First-principles data

Formula & Symmetry & Case & Method & Remark & Result \\
\hline
Co$_3$AgCu$_3$ intermetallic & I4mm & Mn at the Cu position (Mn$_{\mathrm{Cu}}$) (next to 4 Co and 8 Cu), 1 in 15 & optB88-vdW & - & density of states N(E) averaged over approximately E$_F$ ± 0.4 eV 0.811 states/eV per atom; spin polarization near E$_F$ -56.89 %; total spin magnetic moment of the cell 27.28 Bohr magnetons; maximum site-projected spin moment 3.261 Bohr magnetons \\
Mg$_6$MnGa$_2$ intermetallic & P-62m & (10-10) face, 20.8 Å film & MS1 & not the ground state & work function φ 3.78 eV \\
NbWMn4 & F-43m & W-site Zr, 1 out of 4 & PET-OMat-S (machine-learned potential) & - & substitutional energy -0.27 eV \\
MgScRhPd & - & (110) film, about 11 Å thick, with Ag for the outermost Mg & HISS & - & work function φ 3.99 eV \\